Ge1 Se8 Si1 Sn2 (Cmm2) | GGA-PBE | density of states within about 0.4 eV of the Fermi level: 0.559 states/eV per atom
zirconium hafnium tantalum silicide ZrHf2TaSi8 (C222) | GGA-PBE | density of states within about 0.4 eV of the Fermi level: 0.267 states/eV per atom
Na2V3S6Te (P-62m), +2.25% shear strain between [0001] and [1-100] | r²SCAN | density of states within about 0.4 eV of the Fermi level: 0.417 states/eV per atom | energy relative to the unstrained cell: 0.295 meV/atom | shear stress: 0.221 GPa
NbW2MoSe8 (Pmm2), -3% uniaxial strain along [001] | DFT-LDA (remark: doubtful) | density of states within about 0.4 eV of the Fermi level: 0.274 states/eV per atom
titanium niobium vanadium nitride TiNb4VN6 (Pmm2), at 12 GPa | LAK | density of states within about 0.4 eV of the Fermi level: 0.479 states/eV per atom
Sc4Co7Ge6 (Im-3m), -0.8% uniaxial strain along [111] | GGA-PBEsol | density of states within about 0.4 eV of the Fermi level: 0.585 states/eV per atom
cobalt vanadium oxide CoVO4 (Cmmm) | vdW-DF-C09 | density of states within about 0.4 eV of the Fermi level: 0.506 states/eV per atom
niobium tungsten molybdenum selenide Nb2WMoSe8 (Pmm2), -2.25% uniaxial strain along [001] | GFN1-xTB (tight binding) | density of states within about 0.4 eV of the Fermi level: 0.571 states/eV per atom | energy relative to the unstrained cell: 3.706 meV/atom | uniaxial stress, positive in tension: -2.642 GPa
As1 B4 In2 N5 (Cm) | r2SCAN+rVV10 (remark: doubtful) | density of states within about 0.4 eV of the Fermi level: 0.103 states/eV per atom
HfSn3Se8 (P1) | GGA-PBE | density of states within about 0.4 eV of the Fermi level: 0.446 states/eV per atom
ordered PtS0.5Se1.5 (P-1) | r2SCAN+rVV10 | density of states within about 0.4 eV of the Fermi level: 0.178 states/eV per atom
Ca3 Cl2 Cu2 O4 (I4/mmm) | DFT-LDA | density of states within about 0.4 eV of the Fermi level: 0.142 states/eV per atom
Mn-Pt-Ni compound Mn2PtNi9 (P4/mmm) | WC | density of states within about 0.4 eV of the Fermi level: 1.252 states/eV per atom | spin polarisation near the Fermi level: -13.50 % | largest spin moment on one atom: 3.066 μB
Hf-Zr-Ti-W compound HfZrTi2W8 (P3m1), -1.2% biaxial strain in the (0001) plane | GGA-PBEsol | density of states within about 0.4 eV of the Fermi level: 0.593 states/eV per atom
SnSi5C4Ge2 (P3m1), -1.5% uniaxial strain along [1-100] | GFN1-xTB (tight binding) | density of states within about 0.4 eV of the Fermi level: 0.168 states/eV per atom
vanadium tungsten molybdenum sulfide V2WMoS8 (P3m1) | DFT-LDA | density of states within about 0.4 eV of the Fermi level: 0.391 states/eV per atom | largest spin moment on one atom: 0.001 μB